LAK on r2SCAN geometries run on amorphous InGaZnO4, O atom (bonded to 1 Ga and 2 Zn; 3.18 Å from the defect) at an O vacancy holding one H (charge +1; as H on metal; the missing O was bonded to 3 In and 1 Zn; nearest metals Zn at 1.8 Å, In at 2.2 Å, In at 2.3 Å, In at 2.5 Å and Zn at 3.0 Å) (remark: such values missed their lab check; a learned potential made the glass) finished: C_Q (e²qQ/h) of ¹⁷O = 3.04 MHz